First-principles data

4H-CdI2 [P63mc] was studied in HSE06 with spin-orbit coupling, where its overall share of the conduction edge's spins on one axis in HSE06 equals 50 %, its excess of the least direct gap over the band gap with spin-orbit coupling in HSE06 equals 0.23 eV and its valley splitting of the valence edge in HSE06 equals 0.000 meV.
Within HSE06 with spin-orbit coupling, CdK3AsTe [Pmc2_1, no. 26] is found to have an overall share of the conduction edge's spins on one axis in HSE06 of 98 %, a valley splitting of the valence edge in HSE06 of 0.000 meV and an excess of the least direct gap over the band gap with spin-orbit coupling in HSE06 of 0.00 eV.
Within HSE06 with spin-orbit coupling, LiAlTe2 [P3m1] is found to have an overall share of the conduction edge's spins on one axis in HSE06 of 50 %, an excess of the least direct gap over the band gap with spin-orbit coupling in HSE06 of 0.00 eV and a valley splitting of the valence edge in HSE06 of 0.000 meV.
Within HSE06 with spin-orbit coupling, thallium tin selenide (Tl4SnSe3) [I4cm, no. 108] is found to have an overall share of the conduction edge's spins on one axis in HSE06 of 50 %, a valley splitting of the valence edge in HSE06 of 0.000 meV and an excess of the least direct gap over the band gap with spin-orbit coupling in HSE06 of 0.00 eV.